First-principles data

LDA gives In₂AsPO₈ [C2, #5] a calculated band gap of 2.15 eV.
r2SCANh gives Sc₂InGaO₆ [P3̄m1, #164] (ε = +1.5% along [0001], all other strain components zero) a calculated band gap of 3.29 eV.
HSEsol gives a sheet of WMoS4 (-0.75% biaxial strain in its plane) a calculated band gap of 2.47 eV.
LDA predicts that TaPtSe₄ [P2/m, #10] (under 3 GPa pressure) has a calculated band gap of 0.00 eV.
GW (G0W0 from PBE) gives beta-quartz silicon(IV) oxide (under biaxial strain of +3% in the (101̄0) plane) a calculated band gap of 8.39 eV. When unstrained SiO2 (amorphous, fused silica) is measured, the band gap is 9.0 eV (298 K).
PBEsol predicts that CuSn₂ [Amm2, #38] (under 1.5 GPa pressure) has a calculated band gap of 0.00 eV.
PBEsol gives CsRbPb2Cl6 [P4/mmm] a calculated band gap of 1.85 eV.
MS2 predicts that a sheet of GeNBr (on the lattice of SnNBr) has a calculated band gap of 0.88 eV.
GW (G0W0 from PBE) predicts that LiScF₄ (lithium scandium tetrafluoride) [R3̄m, #166] (strained +1.5% in shear between [0001] and [11̄00]) has a calculated band gap of 10.33 eV.
r²SCAN predicts that a 2D form of AlOCl (aluminum chloride oxide) has a calculated band gap of 6.85 eV.
PBEsol gives trigonal K₃NaCr₂O₈ (under 1.5 GPa pressure) a calculated band gap of 2.93 eV.
PBE predicts that BaSrRu₂O₆ [P4/mmm, #123] (under biaxial strain of -4.5% in the (001) plane) has a calculated band gap of 0.00 eV.
HSE06@PBE gives wurtzite ZnS [P63mc] (-1.6% biaxial strain in the (0001) plane) a calculated band gap of 3.47 eV. Experimentally, unstrained ZnS (2H, P63mc) has a band gap of 3.91 eV (2 K, gap at Gamma).
PBE gives a 2D form of SnSe₂ (stannic selenide) a calculated band gap of 0.80 eV.
GW (G0W0 from PBE) predicts that cubic Na3SbSe4 [I-43m] (+2% biaxial strain in the (001) plane) has a calculated band gap of 2.11 eV.
r²SCAN gives Nb₈As₃P₅ [Cm, #8] a calculated band gap of 0.00 eV.